- interstitial H in non-crystalline In-Sc oxide of metal ratio In:Sc = 5:1, charge +1, as a hydroxyl whose O is bonded to In at 2.13 Å, In at 2.17 Å, with the next O 1.98 Å from H: DFT-r2SCAN (remark: a learned potential made the glass; this method's wavenumbers just missed their lab check) harmonic O–H stretch wavenumber 3502 cm-1, length of the O–H bond 0.980 Å, H Bader charge 0.62 e
- interstitial H in non-crystalline In-Nb oxide of metal ratio In:Nb = 5:1, charge +1, as a hydroxyl whose O is bonded to In at 2.14 Å, In at 2.19 Å, In at 2.49 Å, with the next O 2.12 Å from H: DFT-r2SCAN (remark: a learned potential made the glass; this method's wavenumbers just missed their lab check) harmonic O–H stretch wavenumber 3674 cm-1, length of the O–H bond 0.970 Å, H Bader charge 0.60 e